{"formula": "diamond-cubic Ge", "sg": "Fd-3m, no. 227", "case": "substitutional Pt impurity (Pt_Ge), at the measured lattice, charge 0, atom: Ge with 1 Pt at 2.39 Å and 3 Ge at 2.44 to 2.49 Å, 2.4 Å from the defect", "xc": "r²SCAN ΔSCF", "remark": "such values missed their lab check; the ground state's spin is unsure; one k-point can split like atoms by about 0.3 eV", "initial-state contribution to the Ge 2p core-level shift relative to the perfect crystal [eV]": -0.04}